{"formula": "YNi2Zn3", "sg": "#191", "xc": "r²SCAN+rVV10", "atomic volume [Å³/atom]": 14.9}
{"formula": "CaLa2Zn", "sg": "#123", "case": "-0.8% biaxial strain parallel to (100)", "xc": "HSE06", "remark": "without LO-TO splitting", "maximum zone-center phonon frequency (no LO-TO splitting) [cm⁻¹]": 145}
{"formula": "MgPb2SnTeS3", "sg": "#6", "xc": "PET-OMat-S (machine-learned potential)", "transverse sound velocity v_t of the polycrystalline aggregate [km/s]": 1.743, "θ_D from the mean sound velocity [K]": 192.6}
{"formula": "ZnSnP2", "sg": "P-4m2", "case": "at 4 GPa", "xc": "DD-RSH-CAM", "calculated direct band gap [eV]": 1.485, "expt.": "ZnSnP2 (I-42d) at ambient pressure: band gap 1.66 eV"}
{"formula": "CuGaI4", "sg": "#82", "case": "P = 1.5 GPa", "xc": "r²SCAN-L", "calculated direct band gap [eV]": 1.849}
{"formula": "Hf2SSe3", "sg": "Pm", "xc": "rVV10", "formation energy [eV atom⁻¹]": -1.38}
{"formula": "KS8", "sg": "#139", "xc": "LDA", "formation energy [eV atom⁻¹]": -0.27}
{"formula": "NbMo2", "sg": "#63", "case": "P = 6 GPa", "xc": "PBEsol", "frequency of the lowest Γ-point optical mode (negative values denote imaginary frequencies) [cm⁻¹]": 149.1}